rhombohedral Al2Li3 (R-3m, #166) by DFT (PBEsol) => volume 16.1 A^3/atom